{"formula": "Ba5Er8Zn4O21", "sg": "I4/m", "xc": "r2SCAN shifted to the HSE06 gap", "refractive index at 589 nm (across c)": 2.01, "refractive index at 589 nm (along c)": 2.00}
{"formula": "Mn2Fe3Sb(PO4)6", "sg": "R3", "xc": "r2SCAN+U", "elastic constant (C11) [GPa]": 237, "elastic constant (C12) [GPa]": 109, "elastic constant (C13) [GPa]": 89.8, "elastic constant (C33) [GPa]": 202, "elastic constant (C44) [GPa]": 50.4, "elastic constant (C14) [GPa]": -0.7}
{"formula": "Rb2Er2ZrS6", "sg": "C2/m", "xc": "r2SCAN+rVV10", "energy of formation [eV/atom]": -2.10}
{"formula": "B2 VRu", "sg": "Pm-3m", "xc": "r²SCAN", "wavelength (dip in reflectance) [nm]": 520, "reflectance (dip in reflectance) [%]": 56}
{"formula": "MnSO4", "sg": "C2/c", "xc": "r2SCAN+U", "electron density of states mass [m_e]": 0.74, "effective density of conduction states at 300 K [per cm³]": 1.6e+19, "distance to the next conduction band of its spin [eV]": 0.48, "hole mass [m_e]": 6.7, "hole density of states mass [m_e]": 8.4, "effective density of valence states at 300 K [per cm³]": 6.1e+20}
{"formula": "C4N2S2BrCl", "sg": "Pnma", "xc": "r2SCAN+rVV10", "distance to the next valence band [eV]": 0.00}
{"formula": "intermetallic SrCaAg10", "sg": "Pmmm", "xc": "r²SCAN", "unscreened plasma energy of free electrons [eV]": 6.37, "least unscreened plasma energy over polarisations [eV]": 5.40, "lowest plasmon [eV]": 3.36, "width of clear window above plasmon [eV]": 0.00, "plasmonic quality −ε1/ε2 at 633 nm": 2.6, "sunlight absorbed by an opaque piece [%]": 20}
{"formula": "C6H4Cl2O2S", "sg": "P2_1/c", "xc": "r2SCAN+rVV10", "energy of formation [eV/atom]": -0.19}
{"formula": "TlGeVBr6", "sg": "P312", "xc": "r2SCAN+U+rVV10 shifted to the HSE06 gap", "refractive index at 589 nm (across c)": 1.76, "refractive index at 589 nm (along c)": 2.23}
{"formula": "Ti10In3Sb3", "sg": "P-62m", "xc": "r²SCAN", "plasma frequency [eV]": 1.92, "rms Fermi velocity [×10⁵ m/s]": 2.14, "resistivity times mean free path [×10⁻¹⁶ Ω m²]": 30.6, "lowest plasma frequency [eV]": 1.50, "highest plasma frequency [eV]": 2.55, "resistivity times mean free path along best axis [×10⁻¹⁶ Ω m²]": 19.1}
{"formula": "Zr6C2NS3", "sg": "C2/m", "xc": "r²SCAN", "reflectance (450 nm) [%]": 34, "reflectance (550 nm) [%]": 42, "reflectance (633 nm) [%]": 53, "reflectance (650 nm) [%]": 54}
{"formula": "Mg2ZrPt", "sg": "Cmcm", "xc": "r²SCAN", "field gradient Vzz (Mg) [×10²¹ V/m²]": -1.52, "field gradient's asymmetry (Mg)": 0.62, "quadrupole coupling size (Mg) [MHz]": 7.31, "highest NQR line (Mg) [MHz]": 2.06, "field gradient Vzz (Zr) [×10²¹ V/m²]": 11.8, "field gradient's asymmetry (Zr)": 0.39}
{"formula": "U2Np3O10 (uranium neptunium oxide)", "sg": "P-1", "xc": "r2SCAN+U", "mean Bader basin volume (U) [Å³]": 16.0, "mean Bader basin volume (Np) [Å³]": 15.7, "mean Bader basin volume (O) [Å³]": 12.4}
{"formula": "Na4Se3S", "sg": "P3m1", "xc": "r2SCAN + spin-orbit coupling", "valence spin splitting [meV]": 0.00, "conduction spin splitting [meV]": 0.00, "conduction spin splitting coefficient α [eV Å]": 0.09}
{"formula": "intermetallic ScZr2TiCo2", "sg": "Ibam", "xc": "r²SCAN", "mean Bader basin volume (Sc) [Å³]": 11.5, "mean Bader basin volume (Zr) [Å³]": 17.8, "mean Bader basin volume (Ti) [Å³]": 11.4, "mean Bader basin volume (Co) [Å³]": 23.8}
{"formula": "Na3HfF7 (sodium hafnium fluoride)", "sg": "Cm", "xc": "r²SCAN", "energy of formation [eV/atom]": -3.53}
{"formula": "TaO(PO4)", "sg": "Pnma", "xc": "r²SCAN", "hydrostatic bulk modulus [GPa]": 162}
{"formula": "NaCa2InF8 (sodium calcium indium fluoride)", "sg": "Pmmm", "xc": "r²SCAN", "hole mass (along b) [m_e]": 0.97}
{"formula": "intermetallic Y2CoRhAl4", "sg": "Amm2", "xc": "r²SCAN", "colour CIELAB (L*)": 77, "colour CIELAB (a*)": 1, "colour CIELAB (b*)": -1, "colour CIELAB (C*)": 1}
{"formula": "CuH10As4O16", "sg": "P-1", "xc": "r2SCAN+U+rVV10", "mean Bader charge (Cu) [e]": 1.33, "mean Bader charge (H) [e]": 0.66, "mean Bader charge (As) [e]": 2.85, "mean Bader charge (O) [e]": -1.21}
{"formula": "USnBr6 (uranium tin bromide)", "sg": "P-1", "xc": "r2SCAN+rVV10", "volume [Å³/atom]": 36.2}
{"formula": "Rb2InP2S7", "sg": "C2/m", "xc": "r2SCAN+rVV10", "electron density of states mass [m_e]": 1.8, "effective density of conduction states at 300 K [per cm³]": 6.1e+19, "distance to the next conduction band [eV]": 0.39, "hole mass [m_e]": 3.1, "hole density of states mass [m_e]": 5.0, "effective density of valence states at 300 K [per cm³]": 2.8e+20}
{"formula": "CaY2ZrN4 (calcium yttrium zirconium nitride)", "sg": "P2/m", "xc": "r²SCAN", "states at the Fermi level per eV per atom of its element (Ca 3d)": 0.002, "states at the Fermi level per eV per atom of its element (Y 4d)": 0.005, "states at the Fermi level per eV per atom of its element (Zr 4d)": 0.008, "states at the Fermi level per eV per atom of its element (N 2p)": 0.016}
{"formula": "Ca2IrO4 (calcium iridium oxide)", "sg": "Pbca", "xc": "r²SCAN", "field gradient Vzz (Ca) [×10²¹ V/m²]": -2.96, "field gradient's asymmetry (Ca)": 0.68, "quadrupole coupling size (Ca) [MHz]": 2.92, "highest NQR line (Ca) [MHz]": 0.595}
{"formula": "Mn2FeSi", "sg": "Pmmm", "xc": "r²SCAN", "mean interband ε2 from 800 to 2500 nm": 41}
{"formula": "CaCrIn5", "sg": "P4/mmm", "xc": "r²SCAN", "interband ε2 (3 eV)": 10, "interband ε2 (5 eV)": 5.0}
{"formula": "Pu3V2N6 (plutonium vanadium nitride)", "sg": "I4/mmm", "xc": "r²SCAN", "sizes of spin moments (with spin-orbit coupling, V) [μB]": 0.26, "net spin moment (with spin-orbit coupling) [μB per formula unit]": 5.78}
{"formula": "C30H35N3O4", "sg": "P1", "xc": "r2SCAN+rVV10", "electron density of states mass [m_e]": 5.2, "effective density of conduction states at 300 K [per cm³]": 3e+20, "distance to the next conduction band [eV]": 0.25, "hole mass [m_e]": 36, "hole density of states mass [m_e]": 11, "effective density of valence states at 300 K [per cm³]": 9e+20}
{"formula": "intermetallic Cu4InGa", "sg": "F-43m", "xc": "r²SCAN", "unscreened plasma energy of free electrons [eV]": 6.53, "lowest plasmon [eV]": 13.86, "plasmonic quality −ε1/ε2 at 633 nm": 0.91, "sunlight absorbed by an opaque piece [%]": 25, "daylight through a 10 nm film [%]": 22, "mean interband ε2 from 800 to 2500 nm": 60}
{"formula": "HfZr3CN3", "sg": "Pm-3m", "xc": "r²SCAN", "shear modulus [GPa]": 175, "Young's modulus [GPa]": 429, "Poisson ratio": 0.23, "density [g/cm³]": 8.62, "hydrostatic bulk modulus [GPa]": 261, "universal anisotropy index": 0.15}
{"formula": "intermetallic Ca3MgSn2", "sg": "Ibam", "xc": "r²SCAN", "distance to the next valence band [eV]": 0.06}
{"formula": "CaMoO3(SeO3)", "sg": "P-1", "xc": "r²SCAN", "bulk over shear modulus": 1.81, "longitudinal sound speed [km/s]": 5.36, "transverse sound speed [km/s]": 3.02, "mean sound speed [km/s]": 3.36, "Debye temperature [K]": 423, "minimum lattice thermal conductivity [W/(m K)]": 1.1}